Calculated properties

| crystal | space group | case | functional | result |
|---|---|---|---|---|
| NbCdGa2 | P4/mmm | - | optB88-vdW | frequency of the lowest Γ-point optical mode (negative values denote imaginary frequencies) 120.9 cm-1 |
| monoclinic thionyl chloride | P2_1/m | - | r2SCAN+D3(BJ) | frequency of the lowest Γ-point optical mode (negative values denote imaginary frequencies) 39.73 cm-1 |
| cubic SnCuScMg | F-43m | - | SOGGA11 | frequency of the lowest Γ-point optical mode (negative values denote imaginary frequencies) 65.75 cm-1 |
| cubic WSTe | F-43m | - | DFT-r2SCAN | frequency of the lowest Γ-point optical mode (negative values denote imaginary frequencies) -68.76 cm-1 |
| B2 NiAl | Pm-3m | +2% uniaxial strain along [110], other dimensions held | EAM (force field) | frequency of the lowest Γ-point optical mode (negative values denote imaginary frequencies) 302.5 cm-1 |
| tetragonal ordered BeZn0.5Hg0.5S2 | P-42m | under biaxial strain of -0.5% in the (001) plane | DFT-PBEsol | frequency of the lowest Γ-point optical mode (negative values denote imaginary frequencies) 65.67 cm-1; direction-averaged optical dielectric constant 6.626; mean long-wavelength refractive index 2.574; signed birefringence (n_ε − n_ω) 0.075 |
| monoclinic BiCuBaTe3 | P2_1/m | - | PET-OMat-S (machine-learned potential) | frequency of the lowest Γ-point optical mode (negative values denote imaginary frequencies) 26.51 cm-1; direction-averaged lattice contribution to the thermal conductivity at 300 K 0.490 W/m·K; average κ_L at 300 K (isotopically pure) 0.490 W/m·K |
| Rb2CrF4 | I4/mmm | - | DFT-HSE06 | frequency of the lowest Γ-point optical mode (negative values denote imaginary frequencies) 66.55 cm-1 |